With rev-vdW-DF2, we obtain for AlEt3 adsorbed on bare NiSi(010), in the setting Pnma, whose b is the shortest axis (coverage 0.89 per nm², intact) (remark: not checked against measurements; may include a relaxation of the slab itself; the thin slab distorts; counts from the monomer, though the vapour can be largely dimers; the surface is metastable, as it has a lower form; at best metastable, as a reacted form is lower in r2SCAN+rVV10) a ΔE_ads (negative means binding) of -1.49 eV. With RPBE//rev-vdW-DF2, we obtain for adsorbed CO on Mo(110) with preadsorbed O at 6.2 atoms/nm² (1.12 nm² cell) (remark: the same calculation in rev-vdW-DF2 missed its lab check on clean surfaces) a binding energy to the surface (negative if bound) of -1.22 eV and an adsorption energy relative to that on the clean surface (positive = destabilized) of 0.23 eV. With rev-vdW-DF2//r²SCAN+rVV10, we obtain for ZnCl2 adsorbed on hydroxylated α-Al2O3(0001), with 15.3 bridging OH per nm² (coverage 0.73 per nm², intact) (remark: not checked against measurements) a ΔE_ads (negative means binding) of -1.59 eV. Calculations on CoCp(CO)2 adsorbed on bare amorphous InGaZnO4 (coverage 0.86 per nm², intact) with r²SCAN+rVV10 (remark: not checked against measurements; one small patch, and a learned potential made the glass; a bond of the surface opens) yield a ΔE_ads (negative means binding) of -2.43 eV. Calculations on SiHCl3 on hydroxylated α-quartz SiO2(0001) with 9.7 geminal (Q2) silanols per nm² (coverage 0.70 per nm², intact) with r²SCAN+rVV10 (remark: this method missed its lab check) yield a ΔE_ads (negative means binding) of -0.37 eV. With optB88-vdW//rev-vdW-DF2, we obtain for Ru(0001) with adsorbed CH3C(CH3)C(CH3)CH3 (remark: the same calculation in rev-vdW-DF2 missed its lab check) a binding energy to the surface (negative if bound) of -1.15 eV and a formation energy w.r.t. CH4(g) + H2(g) of 3.31 eV. With rev-vdW-DF2, we obtain for SiI2 adsorbed on Ru/Si-terminated CsCl-type RuSi(110) (remark: this method missed its lab check; some starts fell apart, so it may be short-lived) a binding energy to the surface (negative if bound) of -2.73 eV and a formation energy relative to HI(g), SiH4(g) and H2(g) of -2.82 eV. With RPBE-D3//r²SCAN+rVV10, we obtain for adsorption structure of BCl3 on bare, non-hydroxylated m-HfO2(001) (coverage 0.95 per nm², intact) (remark: not checked against measurements; the surface is metastable, as it has a lower form; at best metastable, as a reacted form is lower in r2SCAN+rVV10; a bond of the surface opens) a ΔE_ads (negative means binding) of -2.11 eV. With r²SCAN+rVV10, we obtain for adsorption of HfCl4 on Ta-terminated θ-TaN(0001) (bare) (coverage 1.12 per nm², intact) (remark: this method missed its lab check; partly dissociated, with a bond stretched by over 18%; the surface is metastable, as it has a lower form; at best metastable, as a reacted form is lower in r2SCAN+rVV10) a ΔE_ads (negative means binding) of -3.64 eV. Calculations on B2H6 adsorbed on the clean C54 TiSi2(001) surface (coverage 0.64 per nm², intact) with optB88-vdW (remark: not checked against measurements; the thin slab distorts; the surface is metastable, as it has a lower form; at best metastable, as a reacted form is lower in r2SCAN+rVV10) yield a ΔE_ads (negative means binding) of -0.67 eV. With HSE06-D3//r²SCAN+rVV10, we obtain for H2 adsorbed on β-Si3N4(0001) with 6.0 OH and 6.0 NH per nm² (coverage 0.67 per nm², intact) (remark: not checked against measurements; the surface is metastable, as it has a lower form) a ΔE_ads (negative means binding) of -0.09 eV. Calculations on SiH3(NiPr2) adsorbed on H-terminated Si(100)-(2×1) with one H per dimer atom (coverage 0.85 per nm², intact) with HSE06-D3//r²SCAN+rVV10 (remark: not checked against measurements) yield a ΔE_ads (negative means binding) of -0.58 eV.